Computed values

Task: estimate the one-shot HSE06 on r2SCAN+rVV10 orbitals and geometries result for an unsupported 8-cation-layer Hf0.5Zr0.5O2 (210) slab cleaved from the antipolar Pbca phase (indices in the a, b, c = 10.0, 5.2, 5.1 Å setting, Hf/Zr alternating plane by plane, adsorbate-free) (remark: this method missed its lab check; the k-mesh can miss a band edge).
Answer: ionisation energy (from the bulk band edge, face with the higher vacuum level) 7.12 eV and ionisation energy (from the bulk band edge, face with the lower vacuum level) 7.02 eV

Task: estimate the r2SCAN+rVV10 result for an unsupported 5-cation-layer HfO2 (101) slab cleaved from the tetragonal P42/nmc phase (indexing cell 3.6 Å × 3.6 Å × 5.2 Å, NH3 uptake of 3 per 45 Å² per side) (remark: the same calculation in HSE06 missed its lab check; it may have no barrier to the lower form; sensitive to the arrangement of H; only metastable; the k-mesh can miss a band edge).
Answer: ionisation energy (from the bulk band edge, mean of both faces) 5.22 eV